baddeleyite-type HfO2, N–La complex (NO–LaHf), charge -1, spin 1/2, on the O site with 4 Hf at a mean 2.20 Å, about C1 symmetry, nucleus: Hf with 6 O at 2.04 to 2.29 Å and 1 N at 2.22 Å, 2.22 Å from the atom with the most spin
functional: DD-PBE0 on HSE06 geometries
remark: this charge is never the stable one; the isotropic part lacks core polarization
isotropic ¹⁷⁷Hf hyperfine coupling a: -11.4 MHz
axial ¹⁷⁷Hf hyperfine coupling b (A∥ = a + 2b): 1.20 MHz